{"compound": "monoclinic Ga2O3", "system": "Zr_Ga–O_i pair, q = +1, 6-coordinate Ga and 3-coordinate O sites, point group C1", "method": "PBEsol at r²SCAN's lattice", "remark": "the structure may be metastable in r2SCAN", "bond length O-O (at the defect, 80-site cell, one k-point) [Å]": 1.531}
{"compound": "HCl adsorbed on Si-terminated tetragonal MoSi2(112) precovered with 3.2 CH per nm²", "system": "simulation cell of 1.24 nm² in the surface plane", "method": "rev-vdW-DF2", "remark": "this method missed its lab check on clean surfaces", "adsorption energy (negative if bound) [eV]": -0.29, "change in adsorption energy from the clean surface (positive if weaker) [eV]": -0.02}
{"compound": "gas-phase reaction Nb(OMe)5 → NbH(OMe)4 + HCHO", "method": "r²SCAN-D4//PBE0-D3(BJ)", "remark": "not checked against measurements", "reaction enthalpy at 298 K [kJ/mol]": 217.8}
{"compound": "S substituting for Al at the metastable form of the coincidence interface of RuAl(110) with O-terminated α-quartz SiO2(0001)", "system": "solute at the most open of the Al sites, 1.26 nm² of interface per solute, matching 10:6 surface unit cells, rotated 0°, SiO2 at 1.1% and -1% strain", "method": "DFT (r2SCAN)", "remark": "not checked against measurements; an idealized interface, with no sites tried inside the SiO2; the partner has distorted; the clean interface may be only metastable; may not be fully relaxed; the host has moments that may be an artifact; the interface was relaxed in a higher electronic state", "segregation energy from a substitutional site in bulk RuAl (negative if bound) [eV]": -0.58}
{"compound": "conversion of adsorbed NiCl2 and adsorbed SiH3 into adsorbed NiCl and adsorbed SiH3Cl on Ni/Si-terminated NiSi(111)", "method": "harmonic transition-state theory on optB88-vdW//rev-vdW-DF2", "remark": "the same calculation in rev-vdW-DF2 missed its lab check on barriers; further bonds break past the saddle", "log10 of the backward rate constant in s⁻¹ (300 °C, per site at unit coverages)": 12.8}
{"compound": "dissociation of Al(CH3CH(CH2)CH3)3Cl* into Al(CH3CH(CH2)CH3)2Cl* and CH3CH(CH2)CH3* on Al-terminated Al3Ta(110)", "method": "harmonic transition-state theory on RPBE//rev-vdW-DF2", "remark": "an earlier saddle may be higher; only an estimate, as no saddle converged; further bonds break past the saddle", "log10 of the forward rate constant in s⁻¹ (200 °C)": 6.9, "log10 of the forward rate constant in s⁻¹ (300 °C)": 8.0, "log10 of the forward rate constant in s⁻¹ (400 °C)": 8.7}
{"compound": "gas-phase reaction Ge(iPr-fmd)2 → Ge(iPr-fmd) + iPr-fmd", "system": "iPr-fmd: N,N'-diisopropylformamidinato", "method": "PBE0-D3(BJ)", "shortest Ge-N distance to the leaving ligand in the reactant [Å]": 1.948, "longest Ge-N distance to the leaving ligand in the reactant [Å]": 2.551, "total Wiberg-Mayer bond order to the leaving ligand": 0.93, "relaxed force constant of the bond that breaks [N/m]": 186, "Bader charge on the leaving ligand in the reactant [e]": -0.61, "electronic dissociation energy to unrelaxed fragments [kJ/mol]": 342}
{"compound": "diamond cubic Si", "system": "N_i, charge 0, spin 1/2, about Cs symmetry, nucleus: Si with 4 Si at 2.36 to 2.45 Å, 5.66 Å from the atom with the most spin", "method": "DD-PBE0 on HSE06 geometries", "net spin on the atom (in its Voronoi cell) [electrons]": 0.059}
{"compound": "the gas-phase reaction Fe(allyl)2 → Fe(allyl) + allyl", "method": "a collision-limit estimate on ωB97M-V//PBE0-D3(BJ)", "remark": "not checked against measurements; unsure, as CCSD(T) disagrees; a ground state's spin is unsure", "log10 of an upper bound on the high-pressure rate constant in s⁻¹ (200 °C)": -14.4, "log10 of an upper bound on the high-pressure rate constant in s⁻¹ (300 °C)": -8.4, "log10 of an upper bound on the high-pressure rate constant in s⁻¹ (400 °C)": -4.2}
{"compound": "aqueous-phase cleavage of the SiHF-Si backbond by HF on an edge of the H-capped Si10 cage model of Si(100)", "system": "3 additional explicit H₂O, etchant at 1 mol L⁻¹, associative reaction path", "method": "ωB97M-V/SMD//B3LYP-D4", "remark": "this method missed its lab check; B3LYP-D4 and ωB97M-V disagree, so the saddle may be misplaced", "gas-phase electronic part of the Gibbs energy barrier at 25 °C [kJ/mol]": 107.9, "continuum solvation part of the Gibbs energy barrier at 25 °C [kJ/mol]": -92.4, "zero-point part of the Gibbs energy barrier at 25 °C [kJ/mol]": 5.9, "thermal enthalpy part of the Gibbs energy barrier at 25 °C [kJ/mol]": 1.8, "entropic (-TΔS) part of the Gibbs energy barrier at 25 °C [kJ/mol]": 48.5}
{"compound": "a-SiC:H (42 at.% H, Si40C44H60)", "system": "reaction Si-H + H2O → Si-OH + H2 of one molecule with one Si-H bond, at one 1.48 Å bond picked as typical, with the attacked Si bonded to H at 1.48, C at 1.92, C at 1.93 and C at 2.03 Å, and the leaving H to 1 Si, with the molecule beside it, before it reacts", "method": "r²SCAN+rVV10", "remark": "the glass is a bond-switching model", "Bader charge of the attacked Si [e]": 2.58, "Bader charge of the leaving H [e]": -0.66, "Bader charge of the molecule's O [e]": -1.25, "Bader charge of the transferred H [e]": 0.60}
{"compound": "t-HfO2", "system": "Na_Hf", "method": "hybrid DFT (HSE06)", "remark": "this charge state isn't settled", "distance from the Na atom to its nearest neighbour, O (charge -1) [Å]": 2.25, "displacement of the Na atom from the lattice site (charge -1) [Å]": 0.09, "distance from the Na atom to its nearest neighbour, O (charge -3) [Å]": 2.30, "displacement of the Na atom from the lattice site (charge -3) [Å]": 0.00}